Computed values

Compound	Space group	System	Method	Remark	Result
am-InGaZnO4 with a surface OH concentration of 6.9 per nm²	-	Si atom (in C4H11O3Si; bonded to 3 O, and to O of the surface) of the adsorbed product of the step O-Si(OEt)3* + H2O → O-Si(OH)(OEt)2* + EtOH (earlier: Si(OEt)4 binds at O-H and loses OEt as EtOH), θ = 0.86 nm⁻²	PBEsol ΔSCF on r2SCAN+rVV10 geometries	its lab check passed, but had no case like this; one small patch, and a learned potential made the glass; the surface is metastable, as it has a lower form; the product may have lower forms	Si 2p3/2 binding energy (referenced to the vacuum level of the adsorbate-free surface, calibrated to one measured line) 106.24 eV
polar Pca2_1 ZrO2(001) slab between the Ti faces of two TiN(111) electrodes shorted together	-	8 cation planes thick, rock-salt TiN strained to fit the film, abrupt single-domain model, polarization counted from cubic fluorite, polarized from bottom to top, with one O moved from the film's outermost layer into the electrode at the top interface, one per 80 Å², neutral cell, planes counted from the interface that the polarization points away from	r2SCAN+rVV10	not checked against measurements; an electrode reconstructed; the defect may be spread over several sites	mean Bader charge per cation in cation plane 1 2.21 e; mean Bader charge per cation in cation plane 2 2.67 e; mean Bader charge per cation in cation plane 3 2.68 e; mean Bader charge per cation in cation plane 4 2.68 e; mean Bader charge per cation in cation plane 5 2.68 e; mean Bader charge per cation in cation plane 6 2.67 e
TiTaN2	I41/amd	F trapped at a vacancy of Ta, F next to 6 N and 2 Ta and 1 Ti, one Ti atom moved from its own site to a site of Ta, including the vacancy's formation, F taken from HF with release of H2, removed Ta referred to the pure element	DFT (r2SCAN)	not checked against measurements; the real crystal is probably full of vacancies, unlike this ideal one	solution energy E_sol excluding zero-point energy 1.63 eV; solution energy E_sol including zero-point energy 1.59 eV
F interstitial in amorphous In-Ga-O (In:Ga = 2:1)	-	average over sites	hybrid DFT (HSE06)	a learned potential made the glass; not checked against measurements; a lower hop is often missed; one hop doesn't show how mobile it is	lowest F hopping barrier, q = -1 0.96 eV
nickel monoaluminide	Pm-3m	vacancy-assisted vanadium migration, Ni-site substitutional–vacancy pair, vacancy also on the Ni site	PBEsol on r2SCAN geometries	the same calculation in r2SCAN missed its lab check; an upper bound	Q at fixed vacancy concentration 2.62 eV
polar o-ZrO2 co-doped on the cation sublattice with Mg (6.25%) and Mo (6.25%)	-	mechanically free, single Zr28Mg2Mo2O64 SQS, monodomain, long axis as 1, polarization as 3, sign of P taken from the fluorite reference	hybrid DFT (HSE06)	not checked against measurements	C11 231 GPa; C22 351 GPa; C33 356 GPa; C23 107 GPa; C13 50 GPa; C12 82 GPa
sapphire (alumina)	-	point defect Ta_Al, charge +1, spin 1/2, about C1 symmetry, nucleus: Ta with 6 O at 1.91 to 2.09 Å, part of the defect and with the most spin	r2SCAN on HSE06 geometries	-	site spin magnetisation (Voronoi-cell integration) 0.713 electrons
A-type lanthanum oxide	-	point defect Zr_La, charge 0, spin 1/2, about Cs symmetry, nucleus: Zr with 5 O at 2.06 to 2.17 Å, part of the defect and with the most spin	hybrid DFT (HSE06)	hardly checked against measurements for such a metal; this charge is never the stable one; much of the isotropic part may be the PAW potential's error; the isotropic part is numerically unsure by about 3 MHz; the orbital term is left out, and may be large; the isotropic part lacks core polarization	⁹¹Zr principal hyperfine coupling constant of smallest magnitude -38.7 MHz; intermediate-magnitude principal value of the ⁹¹Zr hyperfine tensor -40.4 MHz; ⁹¹Zr principal hyperfine coupling constant of largest magnitude -60.4 MHz
a-GaZnO (Ga:Zn = 2:1)	-	O atom (bonded to 2 Ga and 1 Zn; 2.65 Å from the defect) at an O vacancy holding two H (charge +2; as one H on metal and a hydroxyl; the missing O was bonded to 2 Ga and 2 Zn; nearest metals Ga at 1.9 Å, Zn at 1.9 Å, Ga at 2.4 Å, Zn at 2.5 Å and Zn at 3.3 Å)	DFT (r2SCAN)	not checked against measurements; a learned potential made the glass; without the cell's charged background, about 0.2 eV higher per unit of positive charge; with the core hole its sign may differ	initial-state contribution to the O 1s binding energy shift from the average over O atoms in the defect-free film -0.27 eV; O 1s binding energy shift without final-state effects, relative to the same atom in the absence of the defect -0.03 eV
cleavage of the Si-H bond of SiH-H by NH2O⁻ in aqueous solution, at an edge of a ten-atom cage cut from bulk Si and H-terminated to mimic a (100) face	-	with 3 extra explicit water molecules and 1 M etchant, via an associative route	ωB97M-V/C-PCM//B3LYP-D4	this method missed its lab check; in ωB97M-V/SMD it lies below a neighboring minimum, so is no barrier from that side	ΔG of TS1 for Si-O bond formation at 25 °C with respect to the separate reactants 24.5 kJ mol⁻¹
amorphous oxide with a metal composition of In:Ga:Zn = 1:4:1	-	O atom (bonded to 1 In, 2 Ga and 1 Zn; 3.02 Å from the defect) at an O vacancy (charge 0; the missing O was bonded to 1 In and 2 Ga; nearest metals In at 1.2 Å, Ga at 1.6 Å, Ga at 3.2 Å, Ga at 3.3 Å and Ga at 3.4 Å)	HSE06 on r2SCAN geometries	such values missed their lab check; a learned potential made the glass; includes a lasting rearrangement of the glass	¹⁷O QCC (C_Q) -3.94 MHz
tetragonal SrTiO3	I4/mcm	Os on Ti's site, charge +3, spin 1/2, about C1 symmetry, nucleus: O with 1 Os at 1.89 Å, 1 Ti at 2.12 Å and 2 Sr at 2.76 to 2.82 Å, 1.89 Å from the atom with the most spin, mean of 2 alike	DD-PBE0 on HSE06 geometries	some of the distortion may be the host's own	¹⁷O isotropic hyperfine coupling constant -4.53 MHz; axial component of the ¹⁷O hyperfine tensor, (A∥ − A_iso)/2 -15.4 MHz; ¹⁷O quadrupole coupling constant -3.40 MHz; site spin magnetisation (Voronoi-cell integration) 0.098 electrons
non-crystalline SiO2 with F, in reconstructed form	-	one impact of a neutral 35 eV Ar atom, perpendicular incidence, target point 0.1 Å from the highest Si, line 0.89 Å from F lying 0.8 Å above the top and 0.10 Å from Si lying 0.4 Å below the top, substrate at 0 K	r2SCAN molecular dynamics	one trajectory, not a mean; a learned potential made the glass	kinetic energy of all atoms neither sputtered nor reflected at the end of the run (234 fs) 9.79 eV; potential energy change at the end of the simulation (234 fs) 15.08 eV; energy dissipated by the damping representing the surrounding solid by the end of the 234 fs run 6.54 eV
amorphous In-Ga-Zn oxide (In:Ga:Zn = 3:2:1)	-	H atom (of a hydroxyl; nearest O at 1.001 and 1.53 Å; its O has In at 2.14 Å (which has 5 O), In at 2.20 Å (6 O)) at interstitial H (charge -1; as a hydroxyl; nearest metals Ga at 2.3 Å, In at 2.3 Å, In at 2.6 Å, In at 2.9 Å and Ga at 2.9 Å)	LAK on r2SCAN geometries	such values missed their lab check, which had only other elements; a learned potential made the glass; it may ionize in a larger cell; metals trap two of the electrons, and in HSE06 such forms are almost never as stable as charge +1	C_Q (e²qQ/h) of ²H 0.179 MHz; asymmetry η_Q of the quadrupole coupling tensor 0.21
bare Pt(111)	-	Si atom (in C2H6Si; bonded to 2 C, and to 2 Pt of the surface) of the adsorbed product of the step SiMe3* → SiMe2* + Me* (earlier: SiMe3(NMe2) dissociates at its bond to NMe2), coverage 0.94 per nm²	r2SCAN ΔSCF on r2SCAN+rVV10 geometries	not checked against measurements; the program warned about the relaxation's electronic state; the product may have lower forms	core-level Si 2p3/2 binding-energy shift (relative to Si bonded to N and 3 C in gaseous SiMe3(NMe2), after adding the adsorbate-free surface's work function) -0.62 eV; initial-state part of the Si 2p3/2 shift (relative to Si bonded to N and 3 C in gaseous SiMe3(NMe2), after adding the adsorbate-free surface's work function) 2.32 eV; final-state (screening) part of the Si 2p3/2 shift (relative to Si bonded to N and 3 C in gaseous SiMe3(NMe2), after adding the adsorbate-free surface's work function) -2.94 eV
the third transition state in the aqueous cleavage of the Si-O bond of Si(CH3)2(OH)-OSiH3 (a cluster model of a low-k organosilicate) by HF with HCl	-	3 further explicit waters, etchant at 1 mol/L, its parts already together, associative path; at this point: Si-O breaks and H transfer	B3LYP-D4/C-PCM	-	Si–O distance to the leaving group 2.284 Å; magnitude of the imaginary vibrational frequency 92 cm-1
Ta(NMe2)5 adsorbed on fluorinated rutile SnO2(110), with 4.7 terminal F and 4.7 bridging F per nm²	-	not dissociated, surface concentration 0.78E14 cm-2	r2SCAN+rVV10	the gap nearly closes, so it's sensitive to the cell and method	change in nonlocal dispersion energy on adsorption -0.64 eV
zirconium	P6_3/mmc	vacancy-assisted antimony migration, Zr-site substitutional–vacancy pair, vacancy also on the Zr site	PBEsol on r2SCAN geometries	not checked against measurements	activation energy for migration within the (001) plane 1.07 eV; upper bound on the migration barrier for three-dimensional diffusion 1.29 eV; highest saddle-point energy for solute jumps, relative to the most stable solute–vacancy pair 1.07 eV; E_b(solute–vacancy), with E_b > 0 for attraction 0.20 eV
silicon carbide	F-43m	Ta_Si at the perfect screw dislocation, Burgers vector 1/2⟨110⟩, line along ⟨110⟩, core structure: glide set, reconstructed with a double period, one defect per 12.3 Å of line	HSE06 on r2SCAN geometries	the same calculation in r2SCAN missed its lab check in Si	defect–dislocation binding energy for q = +1, positive for attraction 1.23 eV
hexagonal gallium nitride	-	P_N-Vac_N, charge +3, Cs symmetry, local vibrational mode: the 3rd highest of 3, in a phonon gap	PBEsol at r2SCAN's lattice	its lab check passed, but had no case like this	ω_harm 411 cm-1
gaseous pyrrole	-	-	binary-encounter-Bethe (BEB) theory on G0W0 levels//ωB97X-D3(BJ)	not checked against measurements	total electron-impact ionization cross section at 70 eV 12.1 Å²; total electron-impact ionization cross section at 100 eV 11.7 Å²; total electron-impact ionization cross section at 200 eV 9.24 Å²; total electron-impact ionization cross section at 500 eV 5.41 Å²; total electron-impact ionization cross section at 1000 eV 3.27 Å²
a-InZnO (In:Zn = 2:1)	-	O atom (bonded to 2 In and 2 Zn at 1.95 to 2.42 Å), non-defective cell, melt-quench realization 3	LAK on r2SCAN geometries	such values missed their lab check; a learned potential made the glass; the sign means little, as η is near 1	¹⁷O QCC (C_Q) 1.59 MHz
OH-covered β-Ga2O3(010) (terminal hydroxyl density 5.8 nm⁻², bridging hydroxyl density 5.8 nm⁻²)	-	C atom (in CH3Ga; bonded to 3 H and Ga) of the adsorbed product of the step O-H* + O-GaMe2* → (O)2GaMe* + CH4 (earlier: GaMe3 binds at O-H and loses Me as CH4), θ = 0.73 nm⁻²	PBEsol ΔSCF on r2SCAN+rVV10 geometries	its lab check passed, but had no case like this; the product may have lower forms	C 1s binding energy (referenced to the vacuum level of the adsorbate-free surface, calibrated to one measured line) 288.57 eV
regular O atom near the interface of Al2O3 on cation-terminated In0.5Ga0.5As(001)	-	1.0 Å into the amorphous Al2O3 from interface 1, the upper cation-terminated (001) face of In0.5Ga0.5As against Al2O3, total charge +1, reaction: H in a bond of the channel → H on the interface's O	r2SCAN + transition-state theory with a kT/h prefactor	one path at one site in one model; not checked against measurements	log10 k_f (k_f in s⁻¹, ZPE-corrected) at 125 °C 9.9; log10 k_f (k_f in s⁻¹, ZPE-corrected) at 400 °C 11.4; log10(k_reverse [s⁻¹]) at 125 °C, incl. ZPE -1.5; log10(k_reverse [s⁻¹]) at 400 °C, incl. ZPE 4.6